| crystal | space group | functional | DOS near E_F (about ±0.2 eV) [states/eV per atom] |
|---|---|---|---|
| LuAs2P | Pm | MS2 | 0.048 |
| Pb3Ge7 | R3m | MS-PBEl | 0.275 |
| Zn2Sb | P63/mmc | LDA (VWN) | 0.357 |
| RbNaCdF6 | P312 | r2SCAN+D3(BJ) | 1.218 |